First-principles data

HSE06@PBE run on ZnCdGa4O8 in F-43m, -3% biaxial strain in the (001) plane finished: calculated band gap = 3.66 eV